First-principles data

Task: estimate the a collision-limit estimate on ωB97M(2)//PBE0-D3(BJ) result for the gas-phase reaction Hf(SiCl3)Cl3 → HfCl3 + SiCl3 (remark: not checked against measurements).
Answer: log10 k_∞ (s⁻¹), upper bound, 200 °C -10.2, log10 k_∞ (s⁻¹), upper bound, 300 °C -5.0 and log10 k_∞ (s⁻¹), upper bound, 400 °C -1.4

Task: estimate the ωB97M-V//ωB97X-D3(BJ) result for the reactant complex of the gas-phase protolysis SiHCl3 + HN(CH3)2 → SiHCl2N(CH3)2 + HCl (singlet) (remark: not checked against measurements).
Answer: 298 K enthalpy referenced to the isolated reactants -30.4 kJ mol⁻¹

Q: What does HSE06 ΔSCF on r2SCAN geometries give for a random atom in Ga-Zn-O in the amorphous phase (Ga:Zn at. ratio 1:2) (undefected) (remark: not checked against measurements; a learned potential made the glass)?
A: The mean Ga 2p core-level binding-energy shift over 4 sites (relative to the Ga mean in the defect-free film) is -0.23 eV, the Ga 2p chemical shift with respect to the average Ga 2p binding energy in the defect-free film, lowest of 4 sites is -0.61 eV, the shift in Ga 2p core-electron binding energy (ΔCEBE) from the Ga average of the film without defects, maximum of 4 sites is 0.13 eV, the site-to-site variation (1σ) in the Ga 2p core-level shift across 4 sites is 0.33 eV, the mean O 1s core-level binding-energy shift over 16 sites (relative to the O mean in the defect-free film) is 0.05 eV and the O 1s chemical shift with respect to the average O 1s binding energy in the defect-free film, lowest of 16 sites is -0.81 eV.

Q: What does GGA-PBEsol give for tetragonal P42/nmc HfO₂ co-doped with Gd on 3.12% of cation sites and F on 1.56% of anion sites (fully relaxed, single Hf₃₁GdO₆₃F SQS) (remark: not checked against measurements; the cell is held, and may deform if free)?
A: The ε_∞ (mean) is 5.12.

Task: estimate the ωB97M-V without VV10//ωB97X-D3(BJ) result for gaseous Hf(vinyl)4 (name: tetravinylhafnium).
Answer: total dipole moment 0.00 D

Task: estimate the rev-vdW-DF2 result for the elementary step Co(C₂H₄)* + * → Co* + C₂H₄* on Co(0001) (remark: the saddle has no imaginary mode on a rigid slab).
Answer: d(Co–C) at the transition state for the bond being cleaved 2.86 Å, net Bader charge on the adsorbate in the activated complex -0.28 e and ZPE correction to E_a,fwd -0.05 eV

Q: What does HSE give for an arsenic-on-aluminum substitution in wurtzite aluminium nitride (space group P6₃mc, #186) (ground-state structure at each charge state q) (remark: not checked against measurements)?
A: The change in charged-state formation energy at E_F = VBM, q = +2, hydrostatic ΔV/V = -1.5% is 17 meV, the change in charged-state formation energy at E_F = VBM, q = +2, hydrostatic ΔV/V = +1.5% is -15 meV, the formation enthalpy change of the defect in charge state +2 with -2% equibiaxial strain in the (001) plane, Fermi energy at the valence-band edge is -338 meV, the formation enthalpy change of the defect in charge state +2 with +2% equibiaxial strain in the (001) plane, Fermi energy at the valence-band edge is 354 meV, the strain-induced shift in formation energy for the lowest-energy defect orientation, uniaxial stress along [100], -1% strain, q = +2, E_F = E_VBM is -69 meV and the strain-induced shift in formation energy for the lowest-energy defect orientation, uniaxial stress along [100], +1% strain, q = +2, E_F = E_VBM is 67 meV.

Task: estimate the ωB97M-V//ωB97X-D3(BJ) result for the gas-phase dissociation SiH(NMe2)⁺ → SiH⁺ + NMe2 (remark: not checked against measurements).
Answer: dissociation energy at 0 K 3.73 eV

Q: What does r²SCAN give for a Zn atom (bonded to 4 O; 3.99 Å from the defect) at interstitial H (charge +1; as a hydroxyl; nearest metals Ga at 2.4 Å, In at 2.7 Å, Ga at 2.8 Å, In at 2.8 Å and In at 2.8 Å) in a-InGaZnO (In:Ga:Zn = 4:2:3) (remark: such values missed their lab check; a learned potential made the glass)?
A: The ⁶⁷Zn quadrupole coupling constant (C_Q) is -29.5 MHz and the quadrupole asymmetry parameter η is 0.84.

Q: What does optB88-vdW//rev-vdW-DF2 give for the reaction Sc(Me-amd)Cp2* → Sc(CH3NC(CH3)NCH2)Cp2* + H* on Al/Sc-terminated Al3Sc(111) (Me-amd: N,N'-dimethylacetamidinate) (remark: this method puts whole depositions too far uphill)?
A: The ΔE_rxn (species adsorbed separately) is -0.18 eV.

Q: What does r²SCAN give for gold hopping between interstitial positions in tungsten mononitride (space group Pm-3m, #221)?
A: The Bader atomic charge of gold in the transition-state configuration is -0.03 e, the magnetic moment of Au at the transition state is 0.0 μ_B, the transition-state relaxation volume is 17.2 Å^3, the minimum Au-N distance at the transition state is 2.24 Å and the minimum Au-W distance at the transition state is 2.60 Å.

Q: What does r2SCAN+rVV10 give for the reaction Hf(NMe2)4 → C8H23HfN4* + H* (by C-H scission; Hf(NMe2)4 = tetrakis(dimethylamido)hafnium) at a full inhibitor layer of HCOOH (bound by HCOOH → CHO2* + ½ H2; 7.4 per nm²) on clean W(110) (in-plane cell area 1.48 nm²) (remark: not checked against measurements; the inhibitors move aside, over an unknown barrier)?
A: The apparent activation energy relative to the separated reactants is 0.04 eV, the activation barrier from the adsorbed state is 1.26 eV, the change in transition-state energy on inhibition, inhibited minus uninhibited, most favourable site on each surface is 3.66 eV and the E(adsorbed products) − E(separated reactants) is -1.03 eV.

Task: estimate the ωB97M-V//ωB97X-D3(BJ) result for gaseous CF3CHFCHF2 (name: 1,1,1,2,3,3-hexafluoropropane).
Answer: C 2p content of the strongly stretched anion's excess-electron orbital 61 %, F 2p content of the strongly stretched anion's excess-electron orbital 32 % and root-mean-square radius of the extra electron's orbital in the much stretched anion 1.6 Å

Task: estimate the LDA result for Sc,Ta-codoped polar orthorhombic Hf₀.₅Zr₀.₅O₂ (Pca2₁) with 12.5% Sc and 12.5% Ta on the cation sites (unstressed, one Hf₁₂Zr₁₂Sc₄Ta₄O₆₄ SQS, uniform polarization inversion, polar → tetragonal → reversed polar) (remark: not checked against measurements).
Answer: ferroelectric switching barrier 65.7 meV per formula unit, energy difference between the reversed and initial states at fixed dopant positions -1.3 meV per formula unit and spontaneous polarisation along c, taken as half the switched charge 57.5 μC cm⁻²

Task: estimate the transition-state theory on rev-vdW-DF2//r2SCAN+rVV10 result for the reaction Mo(CO)6 → Mo(CO)5* + CO* on bare cubic TaN(100), distorted (1.54 nm² cell, gas at 10 Pa) (remark: this method missed its lab check on sticking probabilities; a structure isn't fully relaxed; its electronic state is in doubt; the ideal slab's distortion is peculiar to this cell; the saddle may be that of another motion).
Answer: Arrhenius activation energy referenced to the adsorbed state at 250 °C 0.61 eV, log10(k/s⁻¹) from the adsorbed state at 250 °C 7.6, log10 k_r (reverse reaction, k_r in s⁻¹) at 250 °C 11.0 and log₁₀ of the forward reaction rate per surface site (s⁻¹) at 250 °C, back reaction ignored 4.2

Task: estimate the r2SCAN-D4//ωB97X-D3(BJ) result for the gas-phase dissociative ionization e⁻ + BeI2 → BeI + I⁺ + 2 e⁻ (remark: not checked against measurements).
Answer: thermochemical reaction threshold ΔE(0 K) 14.27 eV

Task: estimate the transition-state theory on rev-vdW-DF2//r2SCAN+rVV10 result for the reaction HfCp(NMe2)3 → Hf(C5H5)(NMe2)2* + NMe2* (HfCp(NMe2)3 = (cyclopentadienyl)tris(dimethylamido)hafnium) at a full inhibitor layer of butylamine (bound by BuNH2 → C4H10N* + ½ H2; 2.5 per nm²) on clean Ru(0001) (1.57 nm² surface unit cell, gas-phase pressure of 10 Pa) (remark: not checked against measurements; an unconfirmed saddle; the inhibitors move aside, over an unknown barrier; the product can fall back, so it assumes a further step that takes 1 s; with estimated vibrations).
Answer: log10 of the net rate per site in s⁻¹ at 150 °C, ignoring competing reactions -26.2, log10 of the net rate per site in s⁻¹ at 250 °C, ignoring competing reactions -22.9 and log10 of the net rate per site in s⁻¹ at 350 °C, ignoring competing reactions -22.2

Q: What does LAK on r2SCAN geometries give for a Zn atom (bonded to 4 O; 2.41 Å from the defect) at interstitial H (charge +1; as a hydroxyl; nearest metals Zn at 2.3 Å, Zn at 2.4 Å, Zn at 2.5 Å, Zn at 2.6 Å and Zn at 2.7 Å) in In-Zn-O in the amorphous phase (In:Zn at. ratio 1:3) (remark: such values missed their lab check; a learned potential made the glass)?
A: The ⁶⁷Zn quadrupole coupling constant (C_Q) is 22.6 MHz.

Task: estimate the HSE result for interstitial H near the interface of amorphous Al2O3 on amorphous In3GaZn2O8 (3.2 Å into the amorphous Al2O3 from interface 1, bonded to 1 O at charge +1, bonded to 3 Al at charge -1) (remark: one site in one model; one charge is only metastable; this method missed its lab check; includes rebonding).
Answer: mass-weighted displacement ΔQ between charge states +1 and -1 10.5 amu^½ Å

Task: estimate the CCSD(T)//PBE0-D3(BJ) result for the gas-phase reaction [In(NCO)3]2 → 2 In(NCO)3 (remark: not checked against measurements).
Answer: dissociation enthalpy at 298 K 180.2 kJ mol⁻¹

Q: What does PBEsol on HSE06 geometries give for a chromium-on-silicon substitution in 4H-carborundum (space group P6₃mc, #186) (4H polytype, charge 0, spin 1, on the quasi-cubic site of Si, about C3v symmetry, nucleus: Cr with 4 C at 1.94 to 1.97 Å, part of the defect and with the most spin) (remark: not checked against measurements)?
A: The ⁵³Cr quadrupolar coupling constant C_Q is -3.54 MHz.

Q: What does HSE06+rVV10 on r2SCAN+rVV10 geometries give for isolated W atom on substrate-free 1H-MoTe₂ single layer with a through-thickness Te divacancy, one Te atom missing from each face at the same lateral site (remark: the same calculation in r2SCAN+rVV10 missed its lab check; the top is a crossing of two electronic states)?
A: The penetration transition-state energy vs. free atom is -5.34 eV and the energy relative to an adatom on the pristine sheet at the transition state for passing through is -3.65 eV.

Task: estimate the HSE06 on r2SCAN geometries result for a Ga atom (bonded to 4 O at 1.79 to 1.91 Å) in glassy InGaZnO₄ (quenched sample no. 5, free of defects) (remark: such values missed their lab check; a learned potential made the glass).
Answer: nuclear quadrupole coupling constant C_Q of ⁷¹Ga 22.5 MHz

Task: estimate the PBEsol on HSE06 geometries result for C on Si's site next to Ge on Si's site in α-quartz SiO2 (space group P3221) (charge -1, spin 1/2, about C1 symmetry, nucleus: Ge with 4 O at 1.80 to 2.00 Å, part of the defect and with the most spin) (remark: this charge is never the stable one).
Answer: ⁷³Ge quadrupolar coupling constant 32.7 MHz and local spin population from Voronoi analysis 0.424 electrons